Computed values

SnTiAgS$_{4}$ (Imma, orthorhombic), +2% uniaxial deformation along [001], cell otherwise fixed; r2SCAN meta-GGA; density of states within about 0.4 eV of the Fermi level 0.303 states/eV per atom; energy relative to the unstrained cell 2.581 meV/atom; uniaxial stress, positive in tension 2.079 GPa
Mo$_{5}$CrTa$_{6}$ (Immm, orthorhombic), +3% isotropic strain within the (010) plane; r²SCAN+SOC; density of states within about 0.4 eV of the Fermi level 0.829 states/eV per atom
Ca3Nb2TiO9 (P-3m1); r2SCAN meta-GGA; density of states within about 0.4 eV of the Fermi level 0.218 states/eV per atom
Ga$_{5}$B$_{3}$N$_{7}$As (P3m1, trigonal); r²SCAN+rVV10; density of states within about 0.4 eV of the Fermi level 0.073 states/eV per atom
Al$_{5}$Co$_{2}$ (P6$_{3}$/mmc, hexagonal), +1.6% isotropic strain within the (11$\bar{2}$0) plane; DFT (PBEsol); density of states within about 0.4 eV of the Fermi level 0.290 states/eV per atom; energy relative to the unstrained cell 5.662 meV/atom; mean in-plane stress, positive in tension 4.106 GPa
SnTi$_{2}$NbS$_{8}$ (P3m1, trigonal); HSE06 hybrid DFT; density of states within about 0.4 eV of the Fermi level 0.213 states/eV per atom
Cu$_{2}$La$_{2}$O$_{5}$ (Pbam, orthorhombic), +2.4% isotropic strain within the (001) plane; HSE06 hybrid DFT; density of states within about 0.4 eV of the Fermi level 0.183 states/eV per atom; energy relative to the unstrained cell 9.691 meV/atom; mean in-plane stress, positive in tension 4.870 GPa
Mn$_{3}$Ta$_{2}$Hf (I4/mmm, tetragonal), I4/mmm-ordered, unlike-pair fraction 56%; DFT (PBEsol); density of states within about 0.4 eV of the Fermi level 0.678 states/eV per atom; spin polarisation near the Fermi level -9.81 %; largest spin moment on one atom 0.169 μB; energy relative to the P4/mmm order 7.484 meV/atom
ZnCoHfSc (P4mm, tetragonal), spin-unpolarized; vdW-DF-cx; density of states within about 0.4 eV of the Fermi level 0.768 states/eV per atom
MnFe4Pt3 (Pm), -2% biaxial strain in the (001) plane; r2SCAN meta-GGA; density of states within about 0.4 eV of the Fermi level 0.664 states/eV per atom; largest spin moment on one atom 3.777 μB; energy relative to the unstrained cell 11.29 meV/atom; mean in-plane stress, positive in tension -6.744 GPa
Ti$_{3}$GeN$_{2}$ (P6$_{3}$/mmc, hexagonal); DFT (PBEsol); density of states within about 0.4 eV of the Fermi level 0.450 states/eV per atom
V$_{5}$Te$_{8}$ (C2/m, monoclinic); N12; density of states within about 0.4 eV of the Fermi level 0.942 states/eV per atom; spin polarisation near the Fermi level 13.39 %; largest spin moment on one atom 1.487 μB
Al$_{2}$InCr (I4/mmm, tetragonal); PBEsol+SOC; density of states within about 0.4 eV of the Fermi level 0.396 states/eV per atom; largest spin moment on one atom 2.153 μB; largest orbital moment on one atom, in size 0.002 μB
Li$_{2}$RuO$_{3}$ (lithium ruthenate) (C2/c, monoclinic), C2-ordered, unlike-pair fraction 56%; DFT-LDA; density of states within about 0.4 eV of the Fermi level 0.549 states/eV per atom; spin polarisation near the Fermi level 5.14 %; largest spin moment on one atom 0.709 μB
Sn$_{8}$Au$_{2}$Ag$_{3}$Co (Pm, monoclinic); r2SCAN meta-GGA; density of states within about 0.4 eV of the Fermi level 0.419 states/eV per atom
CuMnV$_{10}$Si$_{4}$ (I$\bar{4}$2m, tetragonal); r2SCAN meta-GGA; density of states within about 0.4 eV of the Fermi level 0.682 states/eV per atom
Ti$_{10}$ON (P$\bar{1}$, triclinic), uniaxially strained by -1% along [001]; DFT-LDA; density of states within about 0.4 eV of the Fermi level 0.908 states/eV per atom
Ta$_{3}$Hf$_{2}$Cr$_{3}$C$_{8}$ (P2/m, monoclinic), uniaxially strained by +4.5% along [001]; HISS; density of states within about 0.4 eV of the Fermi level 0.154 states/eV per atom; spin polarisation near the Fermi level 34.26 %; largest spin moment on one atom 2.588 μB
Zr$_{5}$S$_{6}$Te$_{4}$ (P3m1, trigonal); r²SCAN+rVV10; density of states within about 0.4 eV of the Fermi level 0.259 states/eV per atom
CrNbHfN$_{3}$ (C2, monoclinic); HSE12s; density of states within about 0.4 eV of the Fermi level 0.274 states/eV per atom; spin polarisation near the Fermi level 8.38 %; largest spin moment on one atom 2.957 μB
La2CuO4 (Cmce); r²SCAN-L; density of states within about 0.4 eV of the Fermi level 0.149 states/eV per atom
sigma-AlTa$_{2}$ (P4$_{2}$/mnm, tetragonal), +1% uniaxial deformation along [100], cell otherwise fixed; r2SCAN meta-GGA; density of states within about 0.4 eV of the Fermi level 0.582 states/eV per atom; energy relative to the unstrained cell 1.741 meV/atom; uniaxial stress, positive in tension 3.324 GPa
Nb$_{2}$Sn$_{2}$PtS$_{10}$ (P$\bar{3}$m1, trigonal), at 2 GPa; rev-vdW-DF2; density of states within about 0.4 eV of the Fermi level 0.277 states/eV per atom
Mo$_{4}$Cr$_{7}$HfV$_{2}$Ta$_{2}$ (I$\bar{4}$2m, tetragonal); SCAN; density of states within about 0.4 eV of the Fermi level 0.751 states/eV per atom